First-principles data

crystal, case, functional, length of the new Hf-H bond in the product [Å]
α-cristobalite SiO2(101) surface with 4.9 single silanol groups/nm², "reaction O-Hf(OiPr)3* → O-HfH(OiPr)2* + Me2C=O (β-hydride elimination; following O-H* + Hf(OiPr)4 → O-Hf(OiPr)3* + iPrOH; the grafted Hf is bonded to one O and one OH of the surface), simulation cell of area 1.63 nm²", r2SCAN+rVV10, 1.88